Simulation summary

transition-state theory on rev-vdW-DF2//r2SCAN+rVV10 gives the reaction O-W(NtBu)2(NMe2)* + H2O → O-W(NtBu)2(OH)* + HNMe2 (co-reactant's ligand exchange; following O-H* + W(NtBu)2(NMe2)2 → O-W(NtBu)2(NMe2)* + HNMe2; the grafted W is bonded to one O and one OH of the surface) on amorphous InGaZnO<sub>4</sub> with 6.9 OH groups per square nanometer (1.16 nm² cell) (remark: r2SCAN+rVV10 missed its lab check on barriers; a higher saddle may lie on the way; one patch of a glass that a learned potential made) a log10 k<sub>ads</sub>→TS (k in s⁻¹) at 400 °C of 4.0. transition-state theory on optB88-vdW//r2SCAN+rVV10 predicts that the reaction O-H* + MoOCl4 → O-MoOCl3* + HCl at a full inhibitor layer of acetic acid (bound by AcOH + OH* → C2H3O2* + H2O; 3.4 per nm²), less one molecule per cell, on amorphous SiO<sub>2</sub> surface bearing 4.1 OH groups per nm² (1.45 nm² cell, gas at 10 Pa) (remark: not checked against measurements; one patch of a glass that a learned potential made; the slab has a lower form; with estimated vibrations) has a log10 of the net rate per site in s⁻¹ at 250 °C, ignoring competing reactions of -0.7, a log10 of the net rate per site in s⁻¹ at 400 °C, ignoring competing reactions of -0.7 and a log10 of the net rate per site in s⁻¹ at 550 °C, ignoring competing reactions of -0.6.